Calculated properties

[RPA@r2SCAN] CaSnSe2 (P4/mmm, no. 123): alloy formation enthalpy from the Fm-3m parent compounds SnSe and CaSe = 7.361 meV atom⁻¹